Computed values

## Al3 Co2 [C2/m, No. 12], (1 0 0)-oriented surface, 7.4 Å thick film
PET-OMat-S (machine-learned potential) results
remark: doubtful: the cells may differ in a second way, such as a distortion that only some of them made, so their differences needn't come from the stated change
E_surf: 0.93 J/m2

## Al2 C1 S1 [P3m1, No. 156], (11-20)-oriented surface, 5.2 Å thick film
PBEsol results
ionization potential: 4.58 eV